DFT results

When tetragonal Au$_{14}$CuMg [P4/mmm] is calculated with DFT-r2SCAN, the incompressibility is 147 GPa.
When CrRu<sub>2</sub>Zn<sub>2</sub> [No. 139] is calculated with DFT-r2SCAN, the incompressibility is 164 GPa.
We ran DFT-r2SCAN on Ni<sub>7</sub>Si<sub>8</sub> [No. 10] and found that its incompressibility is 181 GPa.
When CaAgSb [No. 62] is calculated with DFT-r2SCAN, the incompressibility is 56 GPa.
We ran DFT-r2SCAN on HfTaMn [Imma] and found that its incompressibility is 130 GPa.
When RbTlSiSe<sub>2</sub>S [No. 12] is calculated with r²SCAN+rVV10, the incompressibility is 18 GPa.
We ran DFT-r2SCAN on ZrAgAu [No. 11] and found that its incompressibility is 136 GPa.
When Mn3O4F2 [P-1] is calculated with r²SCAN+U, the incompressibility is 175 GPa.
We ran DFT-r2SCAN on AlZrSbO<sub>6</sub> [No. 102] and found that its incompressibility is 216 GPa.
When CaPtInSn [No. 38] is calculated with DFT-r2SCAN, the incompressibility is 77 GPa.
When ScNbSi2 [P2/c] is calculated with DFT-r2SCAN, the incompressibility is 148 GPa.
We ran DFT-r2SCAN on MoPd6Zn [P4/mmm] and found that its incompressibility is 192 GPa.
We ran r²SCAN+rVV10 on In<sub>2</sub>Se<sub>2</sub>S [No. 109] and found that its incompressibility is 20 GPa.
When Ti2Ni2AlBi [I-42d] is calculated with DFT-r2SCAN, the incompressibility is 128 GPa.
When Th6Mn23-type Hf<sub>6</sub>Co<sub>23</sub> is calculated with DFT-r2SCAN, the incompressibility is 181 GPa.
When MgTaNbO6 [P21212] is calculated with DFT-r2SCAN, the incompressibility is 153 GPa.
When SbPO<sub>2</sub>F<sub>6</sub> [No. 2] is calculated with r²SCAN+rVV10, the incompressibility is 16 GPa.
When La2PtSn2 [C2/m] is calculated with DFT-r2SCAN, the incompressibility is 74 GPa.
When GdBCO (Ba<sub>2</sub>GdCu<sub>3</sub>O<sub>7</sub>) [No. 47] is calculated with DFT-r2SCAN, the incompressibility is 127 GPa. When it is measured, the bulk modulus is 155 GPa (powder, oxygen content 7-δ, high-pressure X-ray diffraction).
We ran DFT-r2SCAN on Sc4PtAg3 [P4/mmm] and found that its incompressibility is 100 GPa.
When Cs<sub>2</sub>Hg<sub>3</sub>Sn<sub>2</sub>S<sub>8</sub> [No. 2] is calculated with r²SCAN+rVV10, the incompressibility is 21 GPa.
When LaRu<sub>2</sub>Ga<sub>2</sub>C [No. 123] is calculated with DFT-r2SCAN, the incompressibility is 159 GPa.
When C<sub>8</sub>H<sub>16</sub>Au<sub>2</sub>N<sub>8</sub>Pt [No. 2] is calculated with r²SCAN+rVV10, the incompressibility is 18 GPa.
When Cu<sub>2</sub>ZnO<sub>4</sub> [No. 88] is calculated with DFT-r2SCAN, the incompressibility is 165 GPa.